formula; case; functional; remark; result
Ga-doped wurtzite Al0.67Sc0.33N with Ga on 16.7% of cation sites; (0001)-oriented film at 0% epitaxial strain, biaxial, one Al24Sc16Ga8N48 special quasirandom structure, uniform switching through the hexagonal layered (h-BN-type) phase; LDA; -; spontaneous polarization (half the charge switched along c) 112.5 μC/cm²
Sc-doped wurtzite AlN with Sc on 33.3% of cation sites; (0001)-oriented film at +2% epitaxial strain, biaxial, one Al32Sc16N48 special quasirandom structure, uniform switching through the hexagonal layered (h-BN-type) phase; r2SCAN+rVV10; -; "spontaneous polarization (half the charge switched along c) 95.1 μC/cm²; mean travel of the anions relative to the cations 0.891 Å; effective charge of an anion over its travel -3.10 e"
Gd-doped wurtzite GaN with Gd on 16.7% of cation sites; (0001)-oriented film at +3% epitaxial strain, biaxial, one Ga40Gd8N48 special quasirandom structure, uniform switching through the hexagonal layered (h-BN-type) phase; LDA; -; spontaneous polarization (half the charge switched along c) 109.4 μC/cm²
Y-doped wurtzite GaN with Y on 16.7% of cation sites; (0001)-oriented film at +3% epitaxial strain, biaxial, one Ga40Y8N48 special quasirandom structure, uniform switching through the hexagonal layered (h-BN-type) phase; LDA; -; spontaneous polarization (half the charge switched along c) 108.6 μC/cm²
Gd-doped wurtzite Al0.83Sc0.17N with Gd on 4.17% of cation sites; no applied stress, one quasirandom Al38Sc8Gd2N48 supercell, single-domain homogeneous reversal by way of the h-BN-type structure; LDA; -; spontaneous polarization (half the charge switched along c) 121.1 μC/cm²
wurtzite-type AlN with charge-balanced vacancy concentrations of 2.08% on the cation sublattice and 2.08% on the N sublattice; zero stress, Al47N47 supercell, homogeneous polarization switching via the layered hexagonal phase; LDA; -; spontaneous polarization (half the charge switched along c) 127.4 μC/cm²
Ga-doped wurtzite Al0.75Sc0.25N with Ga on 8.33% of cation sites; no applied stress, one quasirandom Al32Sc12Ga4N48 supercell, single-domain homogeneous reversal by way of the h-BN-type structure; PBEsol; -; spontaneous polarization (half the charge switched along c) 117.2 μC/cm²
wurtzite GaN with B on 16.7% of the cation sites; (0001) film at +3% biaxial strain, one quasi-random Ga40B8N48 cell, uniform polarization reversal through the layered hexagonal structure; r2SCAN; -; spontaneous polarization (half the charge switched along c) 134.3 μC/cm²
wurtzite-structure AlN alloyed with Sc at 50% cation-site occupancy, Sc atoms filling entire columns along c; zero stress, Al24Sc24N48 supercell, homogeneous polarization switching via the layered hexagonal phase; PBEsol; -; spontaneous polarization (half the charge switched along c) 66.5 μC/cm²
wurtzite Al0.67Sc0.33N with Ga on 8.33% of the cation sites; (0001) film at -3% biaxial strain, one quasi-random Al28Sc16Ga4N48 cell, uniform polarization reversal through the layered hexagonal structure; r2SCAN; -; spontaneous polarization (half the charge switched along c) 129.6 μC/cm²
Y-doped wurtzite GaN with Y on 33.3% of cation sites; (0001)-oriented film at -2% epitaxial strain, biaxial, one Ga32Y16N48 special quasirandom structure, uniform switching through the hexagonal layered (h-BN-type) phase; PBEsol; -; spontaneous polarization (half the charge switched along c) 116.9 μC/cm²
wurtzite-type AlN containing O at 12.5% of anion sites and charge-balancing cation vacancies at 4.17% of cation sites; zero stress, Al46N42O6 supercell, homogeneous polarization switching via the layered hexagonal phase; PBEsol; -; spontaneous polarization (half the charge switched along c) 125.5 μC/cm²
Y-doped wurtzite GaN with Y on 16.7% of cation sites; no applied stress, one quasirandom Ga40Y8N48 supercell, single-domain homogeneous reversal by way of the h-BN-type structure; LDA; -; spontaneous polarization (half the charge switched along c) 122.7 μC/cm²
wurtzite AlN with Gd on 33.3% of the cation sites; (0001) film at -2% biaxial strain, one quasi-random Al32Gd16N48 cell, uniform polarization reversal through the layered hexagonal structure; PBEsol; -; spontaneous polarization (half the charge switched along c) 118.2 μC/cm²
Y-doped polar orthorhombic HfO2 (Pca2₁) with Y on 6.25% of cation sites, compensating vacancies on 1.56% of O sites, and the dopants filling adjacent cation planes normal to b in turn; σ = 0, Hf30Y2O63 cell, uniform +P → tetragonal → −P switching; LDA; -; spontaneous polarization (half the charge switched along c) 51.9 μC/cm²
Ga-doped wurtzite Al0.75Sc0.25N with Ga on 25% of cation sites; no applied stress, one quasirandom Al24Sc12Ga12N48 supercell, single-domain homogeneous reversal by way of the h-BN-type structure; r2SCAN+rVV10; -; "spontaneous polarization (half the charge switched along c) 119.8 μC/cm²; mean travel of the anions relative to the cations 1.145 Å; effective charge of an anion over its travel -3.00 e"
Sc-doped wurtzite AlN with Sc on 29.2% of cation sites; no applied stress, one quasirandom Al34Sc14N48 supercell, single-domain homogeneous reversal by way of the h-BN-type structure; PBEsol; -; spontaneous polarization (half the charge switched along c) 112.9 μC/cm²
wurtzite Al0.67Sc0.33N with Y on 16.7% of the cation sites; stress-free, one quasi-random Al24Sc16Y8N48 cell, uniform polarization reversal through the layered hexagonal structure; PBEsol; -; spontaneous polarization (half the charge switched along c) 85.8 μC/cm²
polar orthorhombic (Pca21) HfO2; stress-free, uniform polarization reversal with the polar and spacer layers swapping roles; r2SCAN; not checked against measurements; spontaneous polarization (half the charge switched along c) 52.2 μC/cm²
wurtzite AlN with Sc on 27.1% of the cation sites; (0001) film at +1% biaxial strain, one quasi-random Al35Sc13N48 cell, uniform polarization reversal through the layered hexagonal structure; r2SCAN; -; spontaneous polarization (half the charge switched along c) 110.3 μC/cm²
wurtzite GaN with Zn on 6.25% of the cation sites and compensating vacancies on 2.08% of the N sites; no applied stress, one quasirandom Ga45Zn3N47 supercell, single-domain homogeneous reversal by way of the h-BN-type structure; r2SCAN+rVV10; -; "spontaneous polarization (half the charge switched along c) 130.8 μC/cm²; mean travel of the anions relative to the cations 1.279 Å; effective charge of an anion over its travel -2.98 e"
wurtzite-type Ga0.75Sc0.25N containing O at 12.5% of anion sites and charge-balancing cation vacancies at 4.17% of cation sites; no applied stress, one quasirandom Ga34Sc12N42O6 supercell, single-domain homogeneous reversal by way of the h-BN-type structure; PBEsol; -; spontaneous polarization (half the charge switched along c) 109.8 μC/cm²
Ga-doped wurtzite Al0.75Sc0.25N with Ga on 33.3% of cation sites; no applied stress, one quasirandom Al20Ga16Sc12N48 supercell, single-domain homogeneous reversal by way of the h-BN-type structure; r2SCAN+rVV10; -; "spontaneous polarization (half the charge switched along c) 120.3 μC/cm²; mean travel of the anions relative to the cations 1.158 Å; effective charge of an anion over its travel -3.00 e"
Y-doped wurtzite AlN with Y on 25% of cation sites; no applied stress, one quasirandom Al36Y12N48 supercell, single-domain homogeneous reversal by way of the h-BN-type structure; r2SCAN; -; spontaneous polarization (half the charge switched along c) 112.2 μC/cm²